formula  symmetry  functional  remark  result
Ga3BAs4  P3m1  LDA  -  calculated energy gap 0.00 eV
Mo4TaZr  Cmmm  LDA  doubtful: it includes the strain energy of another functional's geometry  ΔHf -0.09 eV per atom